[HSE06 on r2SCAN geometries] amorphous InGaZnO4 of low density (4.75 g/cm³), O atom (of a hydroxyl; neighbours Zn at 1.94 Å (which has 4 O), Zn at 2.13 Å (3 O), In at 2.17 Å (6 O); H at 0.972 Å; 0.97 Å from the defect) at interstitial H (charge -1; as a hydroxyl; nearest metals Zn at 2.4 Å, In at 2.5 Å, Zn at 2.5 Å, Zn at 2.9 Å and Ga at 3.1 Å) (remark: such values missed their lab check; a learned potential made the glass; metals trap two of the electrons, and in HSE06 such forms are almost never as stable as charge +1): ¹⁷O quadrupolar coupling constant C_Q = -6.07 MHz, η (EFG) = 0.49